K2PbSnSb2 in P3m1 by r2SCAN+rVV10, averaged at 300 K => mean hole mass 0.33 mₑ
Ca3GeS4 in R3m by r2SCAN+rVV10, averaged at 300 K => mean hole mass 0.22 mₑ
TlSe-type TlInS$_2$ by r2SCAN, averaged at 300 K => mean hole mass 0.65 mₑ
chalcopyrite CuGaSe$_2$ by a calculation of effective masses (r2SCAN on HSE06's structure, without spin-orbit coupling) => mean hole mass 0.66 mₑ, density-of-states mass of the electrons 0.09 mₑ, electron mass in the lightest direction 0.09 mₑ, electron mass in the heaviest direction 0.10 mₑ, electrons' distance to the next band at their edge 1.64 eV, density-of-states mass of the holes 0.75 mₑ [observed: hole mass = 1.2 m_e]
NaTh$_2$As$_3$ in Immm, No. 71 by r2SCAN+rVV10, averaged at 300 K => mean hole mass 0.57 mₑ
SrCu$_2$GeS$_4$ in I222, No. 23 by r2SCAN, averaged at 300 K => mean hole mass 0.56 mₑ
SnS2 in R-3m by r2SCAN+rVV10, averaged at 300 K => mean hole mass 1.32 mₑ
PbSb$_2$O$_4$ in C2/m, No. 12 by r2SCAN+rVV10, averaged at 300 K => mean hole mass 1.49 mₑ